Calculated properties

DFT-r2SCAN run on Ca2PdZn2 (Immm), (001) surface finished: work function Φ = 2.2 eV
DFT-PBEsol run on CaF2-type nickel disilicide, wavelength: 555, thickness: 10 finished: minimum plasma energy over polarizations = 5.54 eV, ratio of the second-largest to the largest principal plasma energy = 1, optical reflectance for 555 nm light = 50 %, quasi-static Q_LSPR (−ε1/ε2) at 555 nm = 0.00, L* = 76, color coordinate a* = 1
DFT-r2SCAN run on F5 Ga1 Mg1 (C2/c) finished: volume per atom = 12 A^3/atom
DFT-r2SCAN run on ordered In₀.₇₅Al₀.₂₅Bi(100) surface (P-43m) finished: E_surf = 0.4 J/m²
DFT-r2SCAN run on Sc2 Se4 Sr1 (Fd-3m) finished: hole effective mass in the heaviest direction = 2.55 m0, energy separation to the next band at the valence band maximum = 0.00 eV, smallest energy separation to the next band among states near the valence band maximum = 0.00 eV, depth of the highest opposite-spin valence state below the valence band maximum = 0.00 eV
r²SCAN+U run on FeO (C2/c) finished: lowest optical phonon frequency = 148 cm⁻¹
DFT-r2SCAN run on CaDy4Zn5 (P4/mmm) finished: G = 34 GPa, Young modulus = 86 GPa
DFT-HSE06 run on AlGeSe (R-3m) finished: theoretical lowest direct bandgap = 1.40 eV, theoretical band gap with SOC = 1.30 eV, D_calc = 3.79 g/cc, formation energy ΔEcp relative to the most competing phases = 3 meV atom⁻¹
G₀W₀@r²SCAN run on O4 Sn2 Ti1 (P4₂/mbc) finished: theoretical difference between the direct and fundamental G0W0 band gaps without excitonic effects = 0.04 eV
DFT-r2SCAN run on Ca1 O4 Ru1 (P-1) finished: bulk modulus = 84 GPa
DFT-r2SCAN run on Al3 Ca1 Zn1 (I4mm) finished: D_calc = 3.14 g/cc, formation energy ΔEcp relative to the most competing phases = -23 meV atom⁻¹, E_coh = 3.18 eV per atom, total DOS at the Fermi energy = 0.21 per eV per atom
DFT-r2SCAN run on Li2ZnSiO4 (Pmn21) finished: D_calc = 3.54 g/cc, formation energy ΔEcp relative to the most competing phases = -36 meV atom⁻¹, E_coh = 5.08 eV per atom
rev-vdW-DF2 run on Cl3 Sr1 Tl1 (Cmcm) finished: ΔHf = -2.1 eV per atom
r²SCAN+rVV10 run on tin(IV) oxide (P-3m1) finished: theoretical energy band gap = 2.5 eV; vs experimental value: SnO2 (P42/mnm): band gap = 3.7 eV (n-type)
harmonic phonons (r²SCAN+U, with PBEsol+U's Born charges) run on Cs3CoBr5 (I4/mcm) finished: lowest q = 0 optical phonon wavenumber at the r2SCAN+U level (negative for an unstable mode) = 21 cm⁻¹, highest Γ-point phonon frequency without LO-TO splitting (r2SCAN+U) = 243 cm⁻¹, minimum phonon frequency over cell-doubling q-points calculated with r2SCAN+U (negative values indicate imaginary modes) = 17 cm⁻¹, lowest phonon frequency ω_min in r2SCAN+U (negative if imaginary, otherwise set to 0) = 0 cm⁻¹, highest r2SCAN+U phonon frequency = 253 cm⁻¹, average phonon frequency (r2SCAN+U) = 80 cm⁻¹
r²SCAN+U+rVV10, with HSE06's ε∞ run on Fe2Mo3O12 (Pbcn) finished: highest zone-centre vibrational frequency including the LO shift = 1007 cm⁻¹, total hyperbolic bandwidth = 252 cm⁻¹
r²SCAN, without spin-orbit coupling, over all directions run on BaReN3 (C2/c) finished: electron effective mass = 2.89 m0
DFT-r2SCAN run on K6 O7 Ti2(100) surface (P2₁/c) finished: E_surf = 0.4 J/m²
r²SCAN, from the Fermi surface run on KCu6P2 (P4/mmm) finished: direction-averaged plasma frequency = 4.61 eV
r²SCAN's bands fitted to HSE06's (with spin-orbit coupling) run on chalcopyrite CuAlS2 (I-42d) finished: Eg used (HSE06+SOC) = 3.16 eV
DFT-r2SCAN run on CsCl-type caesium bromide finished: volume per atom = 41 A^3/atom
r²SCAN+rVV10 run on In2 Mg1 Ti1(001) surface (P4/mmm) finished: work function Φ = 3.7 eV
DFT-r2SCAN run on SiTeS (C2/m) finished: ΔHf = -0.4 eV per atom
r²SCAN+DMFT at 600 K with a fixed double counting run on B1 Co4 Ge1 (Pnma) finished: relative change in ρ at one-tenth of the assumed scattering rate = 36 %, paramagnetic-state electron thermal conductivity at 600 K from dynamical mean-field theory = 18.2 W/(m K)